First-principles data

TaCoNiPt (Pmmm) was studied in r²SCAN, where its EFG asymmetry parameter η at the Ta site equals 0.30.